Calculated properties

Zn2SeTe [P3m1], neutral Se interstitial, 36-atom cell, from the pure elements; PET-MAD-S 1.6+D3(BJ) (machine-learned potential); formation energy: 1.54 eV
O2Si [Fddd], Sb_Si center, 1 out of 12; LDA; total spin magnetic moment of the cell: 1 Bohr magnetons; largest single-site spin moment (m_max): 0.210 Bohr magnetons